Computed values

Cu₄NiPtCo₂ (P3m1, #156); MACE-MPA-0 (machine-learned potential); Hill shear modulus: 60.79 GPa; VRH-averaged elastic modulus E: 162.0 GPa; single-crystal elastic constant C11: 282.3 GPa; single-crystal elastic constant C12: 156.4 GPa; single-crystal elastic constant C13: 81.88 GPa; single-crystal elastic constant C33: 261.1 GPa
FeMn₃B₄ (Pm, #6), copper incorporated on the iron sublattice, 1 out of 4; HSE06 (remark: doubtful: it includes the strain energy of another functional's geometry); substitution energy E_sub: 1.6 eV
In₂BAs₃ (P3m1, #156), cadmium incorporated on the indium sublattice (site 4 of 4), 1 out of 16; LDA; calculated gap between the highest occupied and lowest unoccupied levels: 0.000 eV
CdAg₂SiS₃Te (Cm, #8); PET-OMat-S (machine-learned potential); formation energy from the elements: -0.4 eV atom⁻¹
TlBr₂I (P6₃/mmc, #194), chlorine incorporated on the iodine sublattice, 1 out of 8; SCAN+rVV10 (remark: doubtful: it includes the strain energy of another functional's geometry); substitution energy E_sub: 0.3 eV
Sb₂STe₂ (R3̄m, #166), arsenic incorporated on the antimony sublattice, 1 out of 14; HSE06+D3(BJ); calculated largest gap near EF: 0.464 eV; calculated gap between the highest occupied and lowest unoccupied levels: 0.464 eV
Zn₂Au₃Sr (P6/mmm, #191); HSE06; formation energy from the elements: -0.5 eV atom⁻¹
PbGe₃STe₃ (Cm, #8); PET-OMat-S (machine-learned potential); compression modulus: 29 GPa
Ru₃Nb₂Ti (P3̄m1, #164), (112̄0) surface plane, 8.8 Å thick layer; HSE12; calculated band-gap energy: 0.0 eV
CaAuAs (P-6m2), (11-20) surface, 19.5 Å film; rev-vdW-DF2; calculated band-gap energy: 0.0 eV
Cs2SrMnBr6 (P-3m1), (10-10) surface, 13.3 Å film; HISS; ionisation energy: 6.7 eV
Co₅Ir₄, (110)-oriented slab, thickness ≈ 11 Å, indexed as {100} in the underlying cubic cell, Ni substituted for the outermost Co; r2SCAN; net spin moment: 0.8 μB per atom